First-principles data

| Compound | System | Method | Remark | Relaxation energy in charge state -2, from the equilibrium geometry of charge state -3 [eV] | Huang–Rhys factor S for relaxation in charge state -2 from the geometry of charge state -3 | Accepting-mode phonon energy ħΩ for charge state -2, along the -2/-3 configuration coordinate [meV] | Relaxation energy in charge state -3, from the equilibrium geometry of charge state -2 [eV] | Huang–Rhys factor S for relaxation in charge state -3 from the geometry of charge state -2 | Accepting-mode phonon energy ħΩ for charge state -3, along the -2/-3 configuration coordinate [meV] |
|---|---|---|---|---|---|---|---|---|---|
| m-hafnia | Si–Nb complex (Si_Hf–Nb_Hf), net spin 1 μB at charge -2 and 2 μB at charge -3 | DD-r²SCAN | may be a broken-symmetry spin state; the pair isn't bound at some charges; such values missed their lab check | 1.22 | 22 | 50 | 1.05 | 20 | 46 |